Simulation summary

- Ag3Au4La2 [#69], (001) facet, 14.5 Å film: PBEsol calculated band gap E_g 0.0 eV
- Sr2GeO4 [#139], neutral native strontium interstitial, 35-atom cell: HSE06 calculated widest gap in the density of states around E_F 2.752 eV, calculated HOMO-LUMO energy gap ΔE_HL 2.554 eV
- Lu2Ba2O5 [#46], nitrogen incorporated on the oxygen sublattice (site 1 of 3), 1 in 20: PBEsol (remark: doubtful: it relaxed to a cell whose proportions differ from the given one's by over 8%) total spin moment per cell 0.795 Bohr magnetons, largest local spin magnetic moment μ_spin 0.423 Bohr magnetons
- InPd7Sb2 [#139], neutral missing palladium atom (8-fold site), 30-atom cell, from the pure elements: r²SCAN energy of formation 1.0 eV
- B20 NiSi: r2SCAN+SOC density of states within about 0.4 eV of the Fermi energy 0.322 states/eV per atom
- ordered GeS0.375Se0.375Te0.25 [#8]: LDA (remark: doubtful) orientationally averaged effective hole mass (harmonic average) 2.063 m_0
- PbO2 [#87], (110) facet, 15.9 Å film: rSCAN (remark: doubtful: it includes the strain energy of another functional's geometry) surface energy σ 0.5 J m-2
- Cu6Ni6Co23Fe [#157]: vdW-DF2 density of states within about 0.4 eV of the Fermi energy 0.913 states/eV per atom, electron spin polarization in an energy window around E_F -62.59 %, largest local spin magnetic moment μ_spin 2.481 Bohr magnetons
- HfZr4TiN6 [Pm], neutral N vacancy (next to 2 Hf, 1 Ti and 3 Zr), 24-atom cell: HSE06 density of states within about 0.4 eV of the Fermi energy 0.300 states/eV per atom
- Al3Ni2PdHf3 [#189], cobalt incorporated on the nickel sublattice, 16.7% Co: PBEsol density of states within about 0.4 eV of the Fermi energy 0.462 states/eV per atom
- Zn4AuCa2Si3 [#115], hafnium incorporated on the calcium sublattice, 1 in 8: BEEF-vdW density of states within about 0.4 eV of the Fermi energy 0.259 states/eV per atom
- CrSr2O3 [#71]: r²SCAN V/N 15 A^3/atom
- PbFCl-type NdSeF, neutral copper at an interstitial site, 24-atom cell: PBEsol total spin moment per cell 25 Bohr magnetons, largest local spin magnetic moment μ_spin 3.054 Bohr magnetons
- Ni2Sc2Si [#15], (010) facet, 7.5 Å film: vdW-DF3-opt2 work function Φ 3.9 eV
- Cd4MgZn3O8 [P1]: PBEsol formation energy -1.4 eV per atom
- Ti3WO8 [#25]: HISS (remark: doubtful: the run may have ended in a false, metastable or unconverged electronic or spin state) largest local spin magnetic moment μ_spin 0.659 Bohr magnetons
- CrAsSe [P213]: r²SCAN calculated widest gap in the density of states around E_F 1.120 eV, calculated HOMO-LUMO energy gap ΔE_HL 1.120 eV
- Ni2PdSi4 [#166], (11-20) facet, 9.1 Å film: HSE06 density of states within about 0.2 eV of the Fermi energy 0.231 states/eV per atom
- GaIrRuCr [#216], (110) facet, 8.4 Å film: BEEF-vdW (remark: not the ground state) work function Φ 4.9 eV
- In2Al3N5 [C2], neutral N vacancy (next to 2 Al), 30-atom cell: r²SCAN calculated widest gap in the density of states around E_F 2.227 eV, calculated HOMO-LUMO energy gap ΔE_HL 0.000 eV
- In2Te3 [#167], (0001) facet, 6.7 Å film: LDA (remark: doubtful: it includes the strain energy of another functional's geometry) surface energy σ 0.2 J m-2
- W3MoSi8 [Cmmm]: r²SCAN a 6.428 Å, lattice parameter b 15.61 Å, c 3.210 Å
- WB4 [Immm]: MACE-MPA-0 (machine-learned potential) formation energy -0.1 eV per atom
- Pt2IrS6 [#12], neutral missing platinum atom, 27-atom cell, from the pure elements: r2SCAN+D3(BJ) energy of formation 3.4 eV